Crystal	Space group	System	Functional	Result
KReF₆	Fm3̄m, No. 225	-	r2SCAN meta-GGA	cell parameter a 9.036 Å; crystallographic density Dx 3.055 g cm⁻³; avg. NN distance rNN 1.992 Å; avg. NN distance (F) 1.904 Å
BaZnSn₂	Cmcm, No. 63	-	r2SCAN meta-GGA	cell parameter a 5.061 Å; lattice constant b 19.41 Å; c lattice constant 4.745 Å; crystallographic density Dx 6.271 g cm⁻³; avg. NN distance rNN 2.936 Å; shortest interatomic distance d_min 2.664 Å
ZrNi₄P₂	P4₂/mnm, No. 136	Nb_Zr defect, 1/4 substitution	r2SCAN meta-GGA	cell parameter a 6.873 Å; c lattice constant 3.532 Å; average distance from the impurity site to the 18 nearest atoms 2.900 Å; ΔV/V (per-atom volumes) -0.984 %
Ga₃As₂Sb	P4̄m2, No. 115	-	r2SCAN meta-GGA	cell parameter a 4.122 Å; c lattice constant 17.47 Å
MgIr₈	I4/mmm, No. 139	-	r2SCAN meta-GGA	cell parameter a 8.186 Å; c lattice constant 3.861 Å; crystallographic density Dx 20.05 g cm⁻³; avg. NN distance rNN 2.668 Å; shortest interatomic distance d_min 2.640 Å
ScV₄Al₈	I4/mmm, No. 139	-	r2SCAN meta-GGA	cell parameter a 8.960 Å; c lattice constant 5.206 Å
Ca₂Cu₃O₅	Cmmm, No. 65	-	r2SCAN meta-GGA	cell parameter a 3.860 Å; lattice constant b 19.12 Å; c lattice constant 3.198 Å; crystallographic density Dx 4.936 g cm⁻³; avg. NN distance rNN 2.021 Å; average distance from Cu to its 4 nearest neighbors 1.922 Å
Hf₃Ta₂NbC₆	P1̄, No. 2	P_C defect (next to 3 Hf, 2 Nb and 1 Ta), 1/12 substitution	r2SCAN meta-GGA	cell parameter a 3.250 Å; lattice constant b 5.649 Å; c lattice constant 8.598 Å; average distance from the impurity site to the 6 nearest atoms 2.434 Å; ΔV/V (per-atom volumes) 3.618 %